Simulation summary

Task: estimate the DFT (LDA) result for orthorhombic HfGe3O8 (space group Cmmm).
Answer: ΔH_f -2.41 eV/atom

Q: What does DFT (LDA) give for orthorhombic Zr2P2TeSe (space group Imm2) (remark: doubtful: it includes the strain energy of another functional's geometry)?
A: The ΔH_f is -1.09 eV/atom.

Q: What does DFT-r2SCAN give for monoclinic MgBeCd4Se2Te4 (space group C2)?
A: The ΔH_f is -0.69 eV/atom.

Task: estimate the WC result for orthorhombic Zr4RhCu (space group Cmmm).
Answer: ΔH_f -0.36 eV/atom

Task: estimate the optB86b-vdW result for triclinic Mg6S2Te3Se (space group P1) (remark: doubtful: it includes the strain energy of another functional's geometry).
Answer: ΔH_f -1.15 eV/atom

Q: What does DFT-r2SCAN give for orthorhombic In3AlP3As (space group Amm2)?
A: The ΔH_f is -0.45 eV/atom.

Task: estimate the DFT-PBEsol result for tetragonal Sc2CoIn (space group P4/mmm).
Answer: ΔH_f -0.44 eV/atom

Q: What does DFT-HSE06 give for monoclinic MgZn3Hg2O6 (space group Pm)?
A: The ΔH_f is -1.23 eV/atom.

Q: What does DFT-r2SCAN give for tetragonal InGa3P2Bi2 (space group P-4m2)?
A: The ΔH_f is -0.13 eV/atom.

Task: estimate the DFT-PBEsol result for rhombohedral Ce2PdZnO6 (space group R-3).
Answer: ΔH_f -2.18 eV/atom

Task: estimate the N12 result for GaAs (gallium arsenide).
Answer: ΔH_f -0.34 eV/atom
In experiments on it, the formation enthalpy is -71 kJ/mol (298 K).

Q: What does PBEsol+D3(BJ) give for orthorhombic NaAuO2 (sodium aurate) (space group Cmcm)?
A: The ΔH_f is -0.74 eV/atom.

Task: estimate the vdW-DF2 result for rhombohedral TaBTe (space group R-3m) (remark: doubtful: it includes the strain energy of another functional's geometry).
Answer: ΔH_f -0.15 eV/atom

Q: What does PBEsol+D3(BJ) give for tetragonal LiAlS2 (lithium aluminum disulfide) (space group P-4m2)?
A: The ΔH_f is -1.34 eV/atom.

Q: What does GAM give for rhombohedral RbLi2AsBr6 (space group R-3) (remark: doubtful: it includes the strain energy of another functional's geometry)?
A: The ΔH_f is -1.14 eV/atom.

Q: What does PET-MAD-S 1.6 (machine-learned potential) give for Hf2WB2 (space group P4/mbm)?
A: The ΔH_f is -0.66 eV/atom.

Task: estimate the optPBE-vdW result for monoclinic ZnPb2SnTe4 (space group P2/m).
Answer: ΔH_f -0.31 eV/atom

Q: What does DFT-PBEsol give for hexagonal Ge3Si (space group P-6m2)?
A: The ΔH_f is 0.02 eV/atom.

Task: estimate the DFT-HSE06 result for tetragonal TaNbZn (space group P4/nmm).
Answer: ΔH_f 0.13 eV/atom

Q: What does revTPSS give for cubic NaCdIrH6 (space group F-43m)?
A: The ΔH_f is -0.10 eV/atom.

Q: What does DFT-r2SCAN give for rhombohedral In5AlAs6 (space group R3)?
A: The ΔH_f is -0.42 eV/atom.

Task: estimate the PET-OMAD-S (machine-learned potential) result for orthorhombic TiCuGaAl (space group Pmmm).
Answer: ΔH_f -0.41 eV/atom

Task: estimate the DFT-PBEsol result for Ti6Ru2Zn3Cd (space group I4mm).
Answer: ΔH_f -0.33 eV/atom

Q: What does SevenNet-0 (machine-learned potential) give for HfTiFe4 (space group F-43m)?
A: The ΔH_f is -0.39 eV/atom.

Q: What does DFT-PBEsol give for tetragonal ScTiAg4Al2 (space group P4/mmm)?
A: The ΔH_f is -0.26 eV/atom.

Q: What does DFT-HSE06 give for trigonal Ba3SrTaNbSe9 (space group P3m1)?
A: The ΔH_f is -1.49 eV/atom.

Q: What does DFT-PBEsol give for LaAgSb (space group P-6m2)?
A: The ΔH_f is -0.75 eV/atom.

Task: estimate the DFT-HSE06 result for tetragonal Mg6LaZr (space group P4/mmm) (remark: doubtful: it includes the strain energy of another functional's geometry).
Answer: ΔH_f -0.01 eV/atom

Q: What does DFT-HSE06 give for tetragonal ReInAl2 (space group I4/mmm)?
A: The ΔH_f is 0.12 eV/atom.

Q: What does OFR2 give for tetragonal Ta2NbIn (space group P4/mmm)?
A: The ΔH_f is 0.00 eV/atom.

Task: estimate the r2SCAN+rVV10 result for hexagonal Ti3Co2Ni3 (space group P-62m).
Answer: ΔH_f -0.26 eV/atom

Task: estimate the DFT-HSE06 result for half-Heusler HfPtGe (space group F-43m).
Answer: ΔH_f -1.15 eV/atom